Simulation summary

PdPuZn in Imma was studied in r²SCAN, where its density of states within about 0.4 eV of the Fermi energy equals 1.323 states/eV per atom, its spin polarisation of the electronic states near the Fermi level equals 55.25 % and its largest local magnetic moment (spin contribution) equals 5.468 μ_B.
Within r²SCAN, the (101) facet of PbYb in P4/mmm (5.5 Å thin film) (remark: doubtful) is found to have a density of states within about 0.2 eV of the Fermi energy of 2.177 states/eV per atom.